Simulation summary

[SOGGA11] In5Sn3 (P4/mmm), neutral indium monovacancy (site 3 of 3), Sn-rich environment, 32 atoms per supercell (remark: doubtful: it includes the strain energy of another functional's geometry): formation energy = 0.21 eV
[DFT (LDA)] Ca2ZrPd9 (P4/mmm), neutral zirconium on the calcium site, relative to the pure elements, supercell of 24 atoms (remark: doubtful: it includes the strain energy of another functional's geometry): formation energy = -1.42 eV
[DFT-PBEsol] BaGdCl5 (C2/c), neutral interstitial gadolinium, relative to the pure elements, supercell of 28 atoms: formation energy = 1.19 eV
[DFT-PBEsol] HfNiZn11 (P-1), neutral oxygen interstitial, relative to the pure elements, supercell of 26 atoms: formation energy = -1.43 eV
[SevenNet-0+D3(BJ) (machine-learned potential)] Ga4TeSe3 (Pmn21), neutral selenium monovacancy (site 1 of 3), relative to the pure elements, supercell of 32 atoms: formation energy = 2.45 eV
[DFT-r2SCAN] In2AlAsSb2 (P3m1), neutral Al-on-Sb antisite (site 2 of 4), 36-atom cell, from the pure elements: formation energy = 1.71 eV
[DFT-r2SCAN] Zn3Al2Sn3N8 (P-4), neutral Sn vacancy (site 2 of 2), 32-atom cell, from the pure elements (remark: doubtful): formation energy = 6.60 eV
[DFT-r2SCAN] InGaAsSb (Pmm2), neutral indium on the gallium site (site 3 of 3), relative to the pure elements, supercell of 24 atoms: formation energy = 0.01 eV
[DFT-r2SCAN] AgCu2 (I4/mmm), neutral copper monovacancy, Cu-rich environment, 27 atoms per supercell: formation energy = 0.76 eV
[DFT-PBEsol] Hf4BC3 (Pm-3m), neutral C interstitial, 32-atom cell, from the pure elements: formation energy = 0.73 eV
[DFT-r2SCAN] Sr2Pt3AuSi4 (P-4m2), neutral gold monovacancy, relative to the pure elements, supercell of 40 atoms: formation energy = 1.05 eV
[DFT-r2SCAN] NaO (P63/mmc), neutral Cu interstitial, 32-atom cell, O-rich: formation energy = 1.77 eV